Simulation summary

[r²SCAN] Ni6B2P (Immm): mean Bader basin volume (Ni) = 9.7 Å³, mean Bader basin volume (B) = 6.7 Å³, mean Bader basin volume (P) = 12.2 Å³